DFT results

SiMe3(OEt) adsorbed on α-cristobalite SiO2(101) with 4.9 single silanols per nm², molecular adsorption, coverage 0.61 nm⁻² by r2SCAN+rVV10 → shortest hydrogen bond (O-H···O, from the surface's H to the acceptor) 1.61 Å, largest change in Si-O bond length on adsorption 0.022 Å, largest change in C-O bond length on adsorption 0.019 Å, largest change in Si-C bond length on adsorption -0.011 Å